Calculated properties

LDA gives Ga₂TeSe (space group P6₃mc, hexagonal) (remark: doubtful) an electron effective mass of 0.08 electron masses.
r²SCAN predicts that Ga5AlAs6 (space group C222) has an electron effective mass of 0.07 electron masses.
PBE+D3(BJ) gives a sheet of δ-GaSe (space group P63mc) (1 layer) an electron effective mass of 0.16 electron masses.
GGA-PBEsol predicts that KNaTaNbO₆ (space group F-43m, cubic) (remark: doubtful) has an electron effective mass of 0.39 electron masses.
LDA gives WMoTeSSe2 (space group Pm) (remark: doubtful) an electron effective mass of 0.55 electron masses.
PBEsol+U predicts that BaCa3Ti4O12 (space group Im-3m) has an electron effective mass of 0.60 electron masses.
GLLB-SC predicts that MgCd₃S₂Se₂ (space group Cm, monoclinic) has an electron effective mass of 0.17 electron masses.
LDA gives WSSe (space group R3m, rhombohedral) an electron effective mass of 0.49 electron masses.
r2SCAN+D3(BJ) predicts that a 2D sheet of Sn₂S₃Se (space group C2/m, monoclinic) (1L nanosheet) has an electron effective mass of 0.36 electron masses.
PBE+D3(BJ) predicts that Mg₆SbPAs₂ (space group Fmm2, orthorhombic) has an electron effective mass of 0.13 electron masses.
WC gives MnNiAs₂O₆ (space group R3m, rhombohedral) an electron effective mass of 0.73 electron masses.
GGA-PBE predicts that Pb₆S₃SeTe₂ (space group P2/m, monoclinic) (remark: doubtful: the gap is so narrow that the bands may be inverted) has an electron effective mass of 0.15 electron masses.